First-principles data

We ran HSE on substitutional selenium on the arsenic site (site 3 of 3) in monoclinic Sc6PAs5 (C2/m) (site fraction 1/20) and found that its electronic density of states near the Fermi level (within about 0.4 eV) is 0.098 states/eV per atom.